DFT results

| Crystal | Space group | System | Functional | Remark | Total energy minus that of the Cm configuration in which 100% of pairs are unlike [meV atom⁻¹] |
|---|---|---|---|---|---|
| monoclinic ZnAuAg3 | Cm | Cm chemical order, 56% hetero-pairs | PET-MAD-S 1.6 (machine-learned potential) | - | 11.12 |
| triclinic Si4CSn2Ge | P1 | Cm chemical order, 33% hetero-pairs | HISS | doubtful: it includes the strain energy of another functional's geometry | 18.55 |